{"compound": "(001) orthorhombic Cr3AlB4 surface", "space_group": "Pmmm", "method": "r2SCAN", "surface formation energy [J m⁻²]": 2.30}